Calculated properties

rev-vdW-DF2 gives the reaction MoH2(EtCp)2* + O* → MoH2(cyclo[C(CHCH3)CHCHCHCH])(EtCp)* + OH* on Mo(110) (remark: this method puts whole depositions too far uphill) a reaction energy E_rxn, non-interacting separate adsorbates of 0.37 eV. rev-vdW-DF2//r2SCAN+rVV10 gives the reaction O-H* + MoOF4 → O-MoF4(OH)* on SiOCH, modeled as methylated amorphous SiO2 with 2.8 Si-CH3 and 1.4 OH per nm² (cell footprint 1.45 nm²) (remark: not checked against measurements; one patch of a glass that a learned potential made; the slab may have a lower form) a reaction energy from the separated reactants to the adsorbed products of -0.21 eV. rev-vdW-DF2//r2SCAN+rVV10 predicts that the reaction RuCp2 → C10H9Ru* + H* (by C-H scission; RuCp2 = bis(cyclopentadienyl)ruthenium) at a full inhibitor layer of ethanol (bound by EtOH → C2H5O* + ½ H2; 5.7 per nm²), less one molecule per cell, on bare Ru(0001) (1.57 nm² cell) (remark: not checked against measurements; the inhibitors move aside, over an unknown barrier) has a reaction energy from the separated reactants to the adsorbed products of -0.03 eV.